Computed values

orthorhombic Mg5TeSe4 [Immm], (100) in-plane biaxial strain of -1%; CHGNet 0.3.0 (machine-learned potential); energy relative to the unstrained structure 1.066 meV atom⁻¹; mean biaxial stress (tension positive) -0.796 GPa
triclinic Cu2ZnCdGa2S6 [P1]; DD-RSH-CAM; computed minimum direct energy gap 2.242 eV
orthorhombic SnSi4 [Imm2]; r²SCAN; transverse wave speed cT in a polycrystalline solid 4.086 km/s; Debye temperature derived from elastic moduli 475.5 K
orthorhombic MnFe14Si [Cmmm]; PET-OMat-S (machine-learned potential); ΔHf -0.06 eV atom⁻¹
rhombohedral KTlPb2Br6 [R3]; PBEsol; ΔHf -1.17 eV atom⁻¹
rhombohedral Cd3SnPbSe5 [R3m]; PBEsol; computed energy gap 0.00 eV
triclinic Zn2In2GaGe [P1], (001) in-plane biaxial strain of -1.6%; PET-MAD-S 1.6 (machine-learned potential) (remark: doubtful); energy relative to the unstrained structure 2.759 meV atom⁻¹; mean biaxial stress (tension positive) -1.363 GPa
rhombohedral KB2BiO6 [R-3]; r²SCAN; ΔHf -1.98 eV atom⁻¹
tetragonal Mg4SSe2Te [I-42m]; PBEsol; ΔHf -1.15 eV atom⁻¹
orthorhombic In2O3 (indium oxide) [Cmcm]; LDA; computed minimum direct energy gap 0.513 eV; vs measured: In2O3 (bixbyite, Ia-3): band gap = 2.9 eV (direct)
SiGe [P3m1]; evGW0@PBEsol; computed energy gap 1.09 eV; vs measured: Si0.5Ge0.5 (alloy, amorphous): optical gap = 1.43 eV (film, hydrogenated a-Si,Ge:H, about 50 at.% Ge, magnetron sputtered, Tauc plot)
Ba6MgAu [I4/mmm]; r²SCAN; crystal density 4.309 g/cm3; mean distance to the closest neighbouring atom 3.743 angstrom; lattice parameter a 5.990 angstrom; c 22.45 angstrom; average distance from the Au site to its 8 nearest neighbors 3.577 angstrom
monoclinic Pb6STe5 [C2/m], (010) in-plane biaxial strain of +2%; vdW-DF3-opt2; directional harmonic mean hole mass ⟨1/mh*⟩⁻¹ 0.155 m_0
orthorhombic Fe5Al3 [Immm]; PBEsol; crystal density 6.719 g/cm3; mean distance to the closest neighbouring atom 2.417 angstrom; lattice parameter a 5.624 angstrom; lattice constant b 7.946 angstrom; c 7.968 angstrom; average distance from the Fe site to its 8 nearest neighbors 2.433 angstrom
tetragonal AgPS2 [P4mm]; PBEsol+D3 (remark: without LO-TO splitting); highest-frequency Γ mode without LO–TO splitting 488 cm⁻¹
monoclinic Ni2Pd5 [C2/m]; EAM (force field); volume 13.9 Å³ per atom
Sr4Zr3O10 [I4/mmm], +2% uniaxial strain along [100]; PBEsol; volume 14.8 Å³ per atom
triclinic C6H18N8O6Se2 [P-1]; rVV10; bulk elastic modulus 23 GPa
tetragonal MnFe3In4 [P4/mmm]; SOGGA11; DOS within ~0.2 eV of EF 1.092 states/eV per atom; DOS spin polarization near EF -62.90 %; largest on-site spin moment 3.254 μB
rutile ruthenium dioxide; vdW-DF (remark: doubtful: it includes the strain energy of another functional's geometry); ΔHf -1.18 eV atom⁻¹; vs measured: formation enthalpy = -72.8 kcal/mol (298 K)
Al4ZrTi2O12 [R-3], -3% uniaxial strain along [11-20]; PBEsol; energy relative to the unstrained structure 8.214 meV atom⁻¹; uniaxial stress (tension positive) -8.765 GPa
monoclinic Sr2AgAuO4 [C2/m]; MS-PBEl; directional harmonic mean hole mass ⟨1/mh*⟩⁻¹ 0.816 m_0
CSe2 [Pa-3], at 2 GPa; rVV10; volume 25.3 Å³ per atom
cubic UAgCu4 [F-43m]; r²SCAN (remark: not the ground state; doubtful); volume 15.1 Å³ per atom